HSE06 ΔSCF on r2SCAN geometries run on amorphous phase of InGaZnO4 (3 K/ps quench), O atom (of a hydroxyl; neighbours Zn at 2.02 Å (which has 4 O), Ga at 2.16 Å (5 O), In at 2.32 Å (6 O); H at 0.991 Å; 0.99 Å from the defect) at interstitial H (charge +1; as a hydroxyl; nearest metals Zn at 2.4 Å, Zn at 2.5 Å, In at 2.6 Å, Ga at 2.9 Å and In at 3.0 Å) (remark: a learned potential made the glass; includes a lasting rearrangement of the glass; without the cell's charged background, about 0.2 eV higher per unit of positive charge) finished: XPS chemical shift ΔEb of the O 1s level relative to its mean in the defect-free film = 1.10 eV
transition-state theory on rev-vdW-DF2//r2SCAN+rVV10 run on Si(100)-2×1:H, with a single H on every dimer atom, reaction Ru(dmbd)(CO)3 → Ru(dmbd)(CO)2* + CO (Ru(dmbd)(CO)3 = tricarbonyl(2,3-dimethylbutadiene)ruthenium), 1.18 nm² surface unit cell, gas-phase pressure of 10 Pa (remark: this method missed its lab check on sticking probabilities; with estimated vibrations) finished: activation energy for reaction out of the adsorbed state from the Arrhenius equation at 250 °C = 1.63 eV, log10 of the forward rate constant from the adsorbed state (s⁻¹) at 250 °C = -1.8, log kb (base 10, backward reaction, s⁻¹) at 250 °C = 4.9, log10 of the reaction probability per impingement at T = 250 °C = -15.7